a-Ga-Zn-O (cation ratio Ga:Zn = 1:1), Ga atom (bonded to 4 O; 3.18 Å from the defect) at an O vacancy holding one H (charge -1; as H on metal; the missing O was bonded to 2 Ga and 1 Zn; nearest metals Ga at 1.4 Å, Ga at 2.0 Å, Zn at 2.0 Å, Ga at 3.3 Å and Ga at 3.5 Å) by HSE06 on r2SCAN geometries (remark: such values missed their lab check; a learned potential made the glass; metals trap two of the electrons; includes a lasting rearrangement of the glass) => quadrupole coupling C_Q of ⁷¹Ga 15.9 MHz
amorphous Ga-Zn oxide (Ga:Zn = 5:1), Ga atom (bonded to 5 O; to 4 O without the defect; 2.36 Å from the defect) at interstitial H (charge -1; as a hydroxyl; nearest metals Ga at 2.4 Å, Ga at 2.5 Å, Ga at 2.5 Å, Ga at 2.6 Å and Zn at 2.6 Å) by HSE06 on r2SCAN geometries (remark: such values missed their lab check; a learned potential made the glass; metals trap two of the electrons; includes a lasting rearrangement of the glass) => quadrupole coupling C_Q of ⁷¹Ga -23.1 MHz
Ga2O3 (amorphous), Ga atom (bonded to 4 O; 2.07 Å from the defect) at an O vacancy (charge +2; the missing O was bonded to 3 Ga; nearest metals Ga at 1.9 Å, Ga at 2.1 Å, Ga at 2.4 Å, Ga at 3.5 Å and Ga at 3.5 Å) by LAK on r2SCAN geometries (remark: such values missed their lab check; a learned potential made the glass; the sign means little, as η is near 1) => quadrupole coupling C_Q of ⁷¹Ga -13.7 MHz
In-Ga-Zn oxide (amorphous, 2:3:1 metal atomic ratio), Ga atom (bonded to 5 O; 3.96 Å from the defect) at an O vacancy (charge 0; the missing O was bonded to 1 In and 2 Ga; nearest metals Ga at 1.6 Å, Ga at 1.6 Å, In at 2.3 Å, Ga at 3.5 Å and Ga at 3.8 Å) by HSE06 on r2SCAN geometries (remark: such values missed their lab check; a learned potential made the glass) => quadrupole coupling C_Q of ⁷¹Ga -37.0 MHz
a-Ga-Zn-O (cation ratio Ga:Zn = 2:1), Ga atom (bonded to 4 O; 2.48 Å from the defect) at interstitial H (charge +1; as a hydroxyl; nearest metals Ga at 2.4 Å, Zn at 2.5 Å, Ga at 2.5 Å, Ga at 2.6 Å and Zn at 3.3 Å) by DFT-r2SCAN (remark: such values missed their lab check; a learned potential made the glass; the sign means little, as η is near 1) => quadrupole coupling C_Q of ⁷¹Ga -10.7 MHz, field-gradient asymmetry η 0.98
a-In-Ga-O (cation ratio In:Ga = 1:2), Ga atom (bonded to 4 O; 3.69 Å from the defect) at an O vacancy holding two H (charge +2; as one H on metal and a hydroxyl; the missing O was bonded to 2 In and 1 Ga; nearest metals Ga at 1.9 Å, In at 2.7 Å, Ga at 3.0 Å, Ga at 3.2 Å and In at 3.4 Å) by LAK on r2SCAN geometries (remark: such values missed their lab check; a learned potential made the glass) => quadrupole coupling C_Q of ⁷¹Ga -16.1 MHz
amorphous In-Ga oxide (In:Ga = 1:5), Ga atom (bonded to 4 O; 3.33 Å from the defect) at an O vacancy holding one H (charge -1; as H on metal; the missing O was bonded to 4 Ga; nearest metals Ga at 1.4 Å, Ga at 1.8 Å, Ga at 2.3 Å, Ga at 2.5 Å and Ga at 3.3 Å) by HSE06 on r2SCAN geometries (remark: such values missed their lab check; a learned potential made the glass; it may ionize in a larger cell; metals trap two of the electrons, and in HSE06 such forms are almost never as stable as charge +1) => quadrupole coupling C_Q of ⁷¹Ga 26.4 MHz
a-In-Ga-O (cation ratio In:Ga = 2:1), Ga atom (bonded to 4 O; 3.66 Å from the defect) at an O vacancy (charge +2; the missing O was bonded to 1 In and 2 Ga; nearest metals Ga at 2.1 Å, Ga at 2.2 Å, In at 2.3 Å, Ga at 3.2 Å and In at 3.5 Å) by LAK on r2SCAN geometries (remark: such values missed their lab check; a learned potential made the glass) => quadrupole coupling C_Q of ⁷¹Ga -21.8 MHz
amorphous In-Ga-Zn oxide (In:Ga:Zn = 1:4:1), Ga atom (bonded to 4 O; 3.95 Å from the defect) at an O vacancy (charge +2; the missing O was bonded to 1 Ga and 2 Zn; nearest metals Ga at 2.2 Å, Zn at 2.4 Å, Zn at 2.6 Å, Ga at 3.2 Å and Ga at 3.5 Å) by LAK on r2SCAN geometries (remark: such values missed their lab check; a learned potential made the glass; includes a lasting rearrangement of the glass) => quadrupole coupling C_Q of ⁷¹Ga 19.0 MHz
In-Ga-Zn oxide (amorphous, 3:1:1 metal atomic ratio), Ga atom (bonded to 5 O; 2.69 Å from the defect) at interstitial H (charge +1; as a hydroxyl; nearest metals In at 2.6 Å, Ga at 2.7 Å, In at 2.7 Å, In at 2.8 Å and In at 2.8 Å) by LAK on r2SCAN geometries (remark: such values missed their lab check; a learned potential made the glass) => quadrupole coupling C_Q of ⁷¹Ga 10.0 MHz
low-density a-InGaZnO4 (ρ = 5.53 g/cm³), Ga atom (bonded to 5 O; 3.94 Å from the defect) at an O vacancy with one H 2.2 Å away (charge -1; as H on metal; the missing O was bonded to 2 In and 1 Ga; the metals nearest to the vacant site are In at 1.4 Å, In at 1.9 Å, Ga at 2.9 Å, Zn at 3.0 Å and Ga at 3.1 Å) by DFT-r2SCAN (remark: such values missed their lab check; a learned potential made the glass; it may ionize in a larger cell; metals trap two of the electrons, and in HSE06 such forms are almost never as stable as charge +1; the sign means little, as η is near 1) => quadrupole coupling C_Q of ⁷¹Ga -20.9 MHz, field-gradient asymmetry η 0.96
In-Ga-Zn oxide (amorphous, 3:2:1 metal atomic ratio), Ga atom (bonded to 4 O; 2.94 Å from the defect) at an O vacancy (charge +2; the missing O was bonded to 1 In and 2 Ga; nearest metals Ga at 1.7 Å, In at 2.4 Å, Ga at 2.9 Å, Ga at 3.0 Å and In at 3.4 Å) by LAK on r2SCAN geometries (remark: such values missed their lab check; a learned potential made the glass; includes a lasting rearrangement of the glass; the sign means little, as η is near 1) => quadrupole coupling C_Q of ⁷¹Ga -12.8 MHz
In-Ga-Zn oxide (amorphous, 2:1:3 metal atomic ratio), Ga atom (bonded to 4 O; to 5 O without the defect; 2.15 Å from the defect) at an O vacancy (charge 0; the missing O was bonded to 2 In, 1 Ga and 1 Zn; nearest metals In at 1.7 Å, Zn at 1.9 Å, Ga at 2.1 Å, In at 2.7 Å and Zn at 3.7 Å) by LAK on r2SCAN geometries (remark: such values missed their lab check; a learned potential made the glass) => quadrupole coupling C_Q of ⁷¹Ga 24.6 MHz
In-Ga-Zn oxide (amorphous, 1:3:6 metal atomic ratio), Ga atom (bonded to 4 O; 2.98 Å from the defect) at interstitial H (charge -1; as a hydroxyl; nearest metals Zn at 2.3 Å, Zn at 2.3 Å, Zn at 2.6 Å, Zn at 2.7 Å and In at 2.8 Å) by HSE06 on r2SCAN geometries (remark: such values missed their lab check; a learned potential made the glass; metals trap two of the electrons, and in HSE06 such forms are almost never as stable as charge +1) => quadrupole coupling C_Q of ⁷¹Ga -14.2 MHz
In-Ga-Zn oxide (amorphous, 1:1:4 metal atomic ratio), Ga atom (bonded to 4 O; 3.37 Å from the defect) at an O vacancy (charge +2; the missing O was bonded to 1 In, 1 Ga and 2 Zn; nearest metals Zn at 2.1 Å, Zn at 2.3 Å, Ga at 2.3 Å, In at 2.6 Å and Ga at 2.9 Å) by LAK on r2SCAN geometries (remark: such values missed their lab check; a learned potential made the glass) => quadrupole coupling C_Q of ⁷¹Ga 14.1 MHz
In-Ga-Zn oxide (amorphous, 1:2:1 metal atomic ratio), Ga atom (bonded to 5 O; 2.35 Å from the defect) at interstitial H (charge +1; as a hydroxyl; nearest metals Ga at 2.3 Å, Ga at 2.4 Å, In at 2.8 Å, Ga at 2.9 Å and In at 3.0 Å) by DFT-r2SCAN (remark: such values missed their lab check; a learned potential made the glass; includes a lasting rearrangement of the glass) => quadrupole coupling C_Q of ⁷¹Ga 23.8 MHz, field-gradient asymmetry η 0.65
a-Ga-Zn-O (cation ratio Ga:Zn = 1:2), Ga atom (bonded to 4 O; 3.43 Å from the defect) at interstitial H (charge -1; as a hydroxyl; nearest metals Ga at 2.4 Å, Ga at 2.6 Å, Zn at 2.6 Å, Zn at 2.8 Å and Zn at 3.0 Å) by DFT-r2SCAN (remark: such values missed their lab check; a learned potential made the glass; metals trap two of the electrons, and in HSE06 such forms are almost never as stable as charge +1) => quadrupole coupling C_Q of ⁷¹Ga 18.7 MHz, field-gradient asymmetry η 0.73
In-Ga-Zn oxide (amorphous, 2:1:2 metal atomic ratio), Ga atom (bonded to 4 O; 3.69 Å from the defect) at interstitial H (charge +1; as a hydroxyl; nearest metals Ga at 2.4 Å, Zn at 2.4 Å, Ga at 2.9 Å, Zn at 3.0 Å and In at 3.3 Å) by LAK on r2SCAN geometries (remark: such values missed their lab check; a learned potential made the glass) => quadrupole coupling C_Q of ⁷¹Ga -14.9 MHz
a-Ga-Zn-O (cation ratio Ga:Zn = 1:5), Ga atom (bonded to 4 O at 1.82 to 1.88 Å), quenched sample no. 5, free of defects by r2SCAN with semicore states (remark: such values missed their lab check; a learned potential made the glass) => quadrupole coupling C_Q of ⁷¹Ga 12.2 MHz